Computed values

We ran r2SCAN+U+rVV10 on Cs4MnCl6 (Cc, monoclinic) and found that its Cs 5p orbital occupancy per atom is 6.0, its mean energy of the filled cesium 5p states measured from the valence band edge is -6.54 eV, its Mn 3d orbital occupancy per atom is 5.2, its mean energy of the filled manganese 3d states measured from the valence band edge is -2.38 eV, its Cl 3p orbital occupancy per atom is 5.7 and its mean energy of the filled chlorine 3p states measured from the valence band edge is -1.27 eV.